Computed values

We ran PBE+D3(BJ) on a sheet of W2S3Se [Pm] (2 layers) (remark: doubtful) and found that its ionization potential is 4.83 eV. We ran PBE on a neutral As vacancy defect (Vac(As)) (site 7 of 7) in In2Ga5As7 [P1] (28 atoms per supercell, pure elements as reference) and found that its formation enthalpy is 3.03 eV. We ran r2SCAN on the (11-20) face of IrCuAl4 [R-3m] (d_slab = 8.3 Å) and found that its work function is 4.55 eV. When a neutral Al vacancy defect (Vac(Al)) in LiYAlSi2 [Imm2] (supercell of 35 atoms) is calculated with PBE, the average DOS within approximately ±0.4 eV of the Fermi level is 0.439 states/eV per atom. We ran r2SCAN on the (11-20) surface of Cd2AsCl [R3m] (4.4 Å film) and found that its calculated smallest valence-to-conduction band gap at the same k-point is 2.563 eV. When a neutral N vacancy defect (Vac(N)) (next to 1 Al and 3 Ga) in GaAl2N3 [P6_3mc] (48 atoms per supercell, pure elements as reference) is calculated with LDA (remark: doubtful: it includes the strain energy of another functional's geometry), the formation enthalpy is 4.50 eV. We ran PBEsol on Cu substituting for Ni (site 4 of 5) in Fe8CoNi7 [P2/m] (7.14% Cu) and found that its average DOS within approximately ±0.4 eV of the Fermi level is 0.869 states/eV per atom, its electron spin polarization in an energy window around E_F is -25.10 %, its total spin moment per cell is 51.18 μ_B and its largest local spin magnetic moment μ_spin is 2.549 μ_B. We ran PBE on δ-Ga2O3 and found that its formation enthalpy is -1.79 eV/atom. In the lab, Ga2O3 (C2/m) shows a formation enthalpy of -1089 kJ/mol, or -2.257 eV/atom (298.15 K). When a two-dimensional crystal of 3R-MoSe2 (3 layers thick) is calculated with PBE+D3(BJ) (remark: doubtful), the ionization potential is 4.99 eV. When TiNbN2 [P-6m2] is calculated with r2SCAN, the calculated energy band gap is 0.00 eV. We ran r2SCAN+rVV10 on SnHfGeSiO8 [Pm] (remark: doubtful: it includes the strain energy of another functional's geometry) and found that its enthalpy of mixing ΔH_mix from the Pm end members SnGe2SiO8 and SnHf2SiO8 is 19.16 meV atom⁻¹. We ran HSE06@PBE on a two-dimensional crystal of BiSbSeSTe and found that its calculated energy band gap is 1.54 eV.